{"formula": "dissociation of RuO(acac)* into Ru(acac)* and O* on Ru(10-15)", "case": "acac: acetylacetonate", "xc": "harmonic transition-state theory on rev-vdW-DF2", "remark": "this method missed its lab check on barriers", "log10(kf/s⁻¹) at 200 °C": 6.2, "log10(kf/s⁻¹) at 300 °C": 7.4, "log10(kf/s⁻¹) at 400 °C": 8.2, "log10(k_rev/s⁻¹) at 300 °C, per site at unit coverages": 4.6}
{"formula": "C2H2* dissociation to CHC* + H* on O/Mo(110) with 10.7 O atoms/nm²", "case": "cell cross-section 1.12 nm^2", "xc": "harmonic transition-state theory on rev-vdW-DF2", "remark": "this method missed its lab check on clean surfaces' barriers; the layer has a lower arrangement that the search missed; the layer rearranges into a higher form than its reference, and a lower one may exist", "log10(kf/s⁻¹) at 200 °C": -1.4, "log10(kf/s⁻¹) at 300 °C": 1.2, "log10(kf/s⁻¹) at 400 °C": 3.0}
{"formula": "reaction IrF* → Ir* + F* on Ir(211) precovered with 7.3 CO per nm²", "case": "cell cross-section 1.09 nm^2", "xc": "harmonic transition-state theory on r2SCAN+rVV10//rev-vdW-DF2", "remark": "the same calculation in rev-vdW-DF2 missed its lab check on clean surfaces' barriers; the layer rearranges into a higher form than its reference, and a lower one may exist; the layer has a lower arrangement that the search missed", "log10(kf/s⁻¹) at 200 °C": 3.6, "log10(kf/s⁻¹) at 300 °C": 5.1, "log10(kf/s⁻¹) at 400 °C": 6.1}
{"formula": "dissociation of adsorbed AlCl into adsorbed Al and Cl on Rh(111)", "xc": "harmonic transition-state theory on r2SCAN+rVV10//rev-vdW-DF2", "remark": "the same calculation in rev-vdW-DF2 missed its lab check on barriers; the slab's lower magnetic state isn't used", "log10(kf/s⁻¹) at 200 °C": 2.2, "log10(kf/s⁻¹) at 300 °C": 3.9, "log10(kf/s⁻¹) at 400 °C": 5.2, "log10(k_rev/s⁻¹) at 300 °C, per site at unit coverages": 8.9, "log10 of the reactive sticking probability at 300 °C": 0.0}
{"formula": "acac loss from adsorbed SiCl3OC(CH3)(CHC(CH3)(O)), giving acac* + SiCl3*, on Ni/Si-terminated NiSi(111)", "case": "acac: acetylacetonate", "xc": "harmonic transition-state theory on rev-vdW-DF2", "remark": "this method missed its lab check on barriers; a lower, chelated state may have been missed; only an estimate, as no saddle converged", "log10(kf/s⁻¹) at 200 °C": 1.2, "log10(kf/s⁻¹) at 300 °C": 3.2, "log10(kf/s⁻¹) at 400 °C": 4.6}
{"formula": "the reaction (CH3)3CNH* → (CH3)3CN* + H* on Mo/Si-terminated tetragonal MoSi2(110)", "xc": "harmonic transition-state theory on rev-vdW-DF2", "remark": "this method missed its lab check on barriers", "log10(kf/s⁻¹) at 200 °C": 8.0, "log10(kf/s⁻¹) at 300 °C": 8.9, "log10(kf/s⁻¹) at 400 °C": 9.6, "log10(k_rev/s⁻¹) at 300 °C, per site at unit coverages": 0.9}